Calculated properties

With LDA, we obtain for SrCa3Pd2Ni2As8 (space group Cm) a density of states within about 0.4 eV of the Fermi energy of 0.386 states/eV per atom.
With HSE, we obtain for La2Sn2O7 (space group Fd-3m) a unit-cell edge length a of 10.70 Å. Experimentally, it has a = 10.703 Å (pyrochlore, neutron powder diffraction).
Calculations on LaCuZnGa2 (space group I-4m2) with HSEsol yield a density of states within about 0.4 eV of the Fermi energy of 0.327 states/eV per atom.
Calculations on the (001) surface plane of La2YNi (space group Pnma) (9.4 Å thick film) with HISS yield a WF of 3.0 eV.
Calculations on PtAg8 (space group I4/mmm) with GGA-PBEsol (remark: without LO-TO splitting) yield a highest-frequency Γ mode without LO–TO splitting of 166 cm^-1.
With PET-OMat-S (machine-learned potential), we obtain for Sb substituting for Te (Sb_Te) in Cu2ZnSiSe2Te2 (space group C2) (substitution level 1/12) a substitution energy E_sub of 0.8 eV.
With SevenNet-l3i5 (machine-learned potential), we obtain for Ca4Al5NiO13 (space group P1) (far configuration) (remark: doubtful: the cell, or its vacuum, may be too small for this result) a pairwise interaction energy ΔE_int (positive = repulsive) of 0.261 eV.
With r2SCAN+rVV10, we obtain for P substituting for As (P_As) in Cu3AsS4 (space group I-42m) (substitution level 1/4) (remark: doubtful: the average over energy may be far from the value at the Fermi level itself, and can even change the other way) a density of states within about 0.4 eV of the Fermi energy of 0.143 states/eV per atom.
With HSE, we obtain for Ra substituting for Ba (Ra_Ba) (site 1 of 3) in Ba5Sb4 (space group P2_1/c) (substitution level 1/20) a computed width of the largest electronic gap close to E_F of 0.674 eV and a computed energy of the lowest unoccupied state relative to the highest occupied state of 0.674 eV.
With r²SCAN, we obtain for Li8IrO6 (space group R-3) a density of states within about 0.4 eV of the Fermi energy of 0.230 states/eV per atom, a spin polarization around the Fermi energy of -53.81 % and a maximum local spin moment of 0.577 μB.
Calculations on Cd substituting for Si (Cd_Si) in reidite (zirconium(IV) silicate) (substitution level 1/8) with GGA-PBEsol yield a net μ_spin per cell of 1.998 μB and a maximum local spin moment of 0.197 μB.
Calculations on CsK3Te2Cl8I4 (space group P-4m2) with RS-DDH yield a photon energy at which the absorption coefficient reaches 10 μm⁻¹ of 3.643 eV, a reflectivity R(λ = 589 nm) of 12.88 %, a real refractive index (589 nm) of 2.120, an imaginary part of the refractive index at 589 nm of 0.000, a real refractive index (193 nm) of 1.480 and an imaginary part of the refractive index at 193 nm of 0.915.
Calculations on Ni substituting for Cu (Ni_Cu) in Cu2Al3 (space group P-3m1) (substitution level 1/12) with HSE yield a density of states within about 0.4 eV of the Fermi energy of 0.215 states/eV per atom.
Calculations on S substituting for As (S_As) in beta-diarsenic tritelluride (space group R-3m) (substitution level 1/14) with rVV10 yield a substitution energy E_sub of 0.6 eV.
With OFR2, we obtain for O substituting for N in Ti3GaN2 (space group P63/mmc) (1 in 16) a density of states within about 0.4 eV of the Fermi energy of 0.485 states/eV per atom.
With r²SCAN, we obtain for a neutral Cd vacancy defect (v_Cd) (site 1 of 4) in Cd4HgZn3Se8 (space group Cm) (simulation box of 32 atoms) an average outward displacement of the defect's nearest neighbors of -0.177 Å and a largest host-atom relaxation distance of 0.372 Å.